{"compound": "O3 adsorbed on fluorinated bixbyite Y2O3(111), with 3.1 bridging F per nm²", "system": "coverage 0.52 per nm², intact", "method": "r2SCAN+rVV10", "remark": "the gap nearly closes, so it's sensitive to the cell and method", "shortest bond from adsorbate O to surface Y [Å]": 2.53, "largest change in O-O bond length on adsorption [Å]": 0.057}